{"formula": "Zr2Rh3Cu", "sg": "P-3m1", "xc": "r2SCAN meta-GGA", "unscreened Drude plasma energy [eV]": 3.48, "lowest plasmon energy [eV]": 13.39, "αs (opaque sample) [%]": 45, "VLT (10 nm film) [%]": 22, "energy width ΔE of the hyperbolic window [eV]": 0.00, "average interband ε₂ between 800 and 2500 nm": 35}
{"formula": "C12H17ClN4O", "sg": "P-1", "xc": "r2SCAN+rVV10", "nitrogen 2p occupation number per atom": 3.7, "normalized first moment of the occupied N 2p projected density of states about the VBM [eV]": -4.43, "chlorine 3p occupation number per atom": 5.1, "normalized first moment of the occupied Cl 3p projected density of states about the VBM [eV]": -3.40}
{"formula": "EuUO3", "sg": "Pnma", "xc": "HSE06 hybrid DFT", "max abs(m) in Eu atomic spheres [μB]": 6.73, "max abs(m) in U atomic spheres [μB]": 1.69}
{"formula": "Ca2CeVO6", "sg": "P21/c", "xc": "r2SCAN+U", "magnitude of CQ(V) [MHz]": 6.36, "highest pure quadrupole resonance frequency of vanadium [MHz]": 1.34}
{"formula": "Ca2CoC", "sg": "I-42d", "xc": "r2SCAN meta-GGA", "remark": "With all its spins parallel, the crystal lies 90 meV per spin above this order in r2SCAN, which is far less than in the model. So its spins don't follow the model, and none of these values can be relied on", "mean atomic spin moment of cobalt including its induced spin density [μB]": 0.81}
{"formula": "KNa4GeAs3", "sg": "Pnma", "xc": "r2SCAN+rVV10", "electric field gradient (EFG) Vzz at potassium nuclei [×10²¹ V/m²]": -0.82, "EFG asymmetry (K)": 0.38, "magnitude of CQ(K) [MHz]": 1.19, "highest pure quadrupole resonance frequency of potassium [MHz]": 0.611, "electric field gradient (EFG) Vzz at germanium nuclei [×10²¹ V/m²]": 13.6, "EFG asymmetry (Ge)": 0.15}
{"formula": "Mg4Bi3", "sg": "I-43d", "xc": "r2SCAN+rVV10", "interband contribution to ε2 at 3 eV": 22, "interband contribution to ε2 at 5 eV": 5.6}
{"formula": "Ca2MgSn2", "sg": "P4/mbm", "xc": "r2SCAN meta-GGA", "net magnetic moment μ [Bohr magnetons per atom]": 0.07}
{"formula": "Y2SCl4", "sg": "C2/c", "xc": "r2SCAN shifted to the HSE06 gap", "energy at which direct absorption first reaches 1 per micrometre [eV]": 4.61, "calculated absorption onset relative to the band gap [eV]": 0.02, "energy at which direct absorption first reaches 10 per micrometre [eV]": 4.79, "absorption coefficient at 589 nm from direct transitions [per μm]": 0.00, "theoretical maximum power conversion efficiency of a 0.5 μm thick solar cell from direct absorption [%]": 0.0}
{"formula": "Ba4In3Sn", "sg": "Pmm2", "xc": "r2SCAN meta-GGA", "Ba 5d partial density of states at the Fermi level per eV per Ba atom": 0.47, "In 5s partial density of states at the Fermi level per eV per In atom": 0.018, "In 5p partial density of states at the Fermi level per eV per In atom": 0.81, "Sn 5s partial density of states at the Fermi level per eV per Sn atom": 0.004, "Sn 5p partial density of states at the Fermi level per eV per Sn atom": 0.25}
{"formula": "TiVCP", "sg": "P63mc", "xc": "r2SCAN meta-GGA", "shortest V–C bond length [Å]": 2.10, "shortest Ti–C bond length [Å]": 2.13, "shortest V–P bond length [Å]": 2.40}
{"formula": "VW2B4", "sg": "Immm", "xc": "r2SCAN meta-GGA", "maximum ρλ over the transport axes [×10⁻¹⁶ Ω m²]": 15.1}
{"formula": "Na2MgCuH5", "sg": "Cmc21", "xc": "r2SCAN meta-GGA", "hole effective mass along a [m₀]": 0.64, "mh* along c [m₀]": 1.9, "b-axis hole effective mass [m₀]": 7.2}
{"formula": "Bi2Sb2Te3", "sg": "R-3m", "xc": "r2SCAN+rVV10", "density of states at the Fermi level [per eV per atom]": 0.035}
{"formula": "Ba2PtZn", "sg": "Amm2", "xc": "r2SCAN meta-GGA", "calculated band-gap energy (incl. SOC) [eV]": 0.00}
{"formula": "Sr2AuAs", "sg": "Amm2", "xc": "r2SCAN+rVV10", "optical reflectivity R at 450 nm [%]": 40, "optical reflectivity R at 550 nm [%]": 40, "optical reflectivity R at 633 nm [%]": 36, "optical reflectivity R at 650 nm [%]": 36}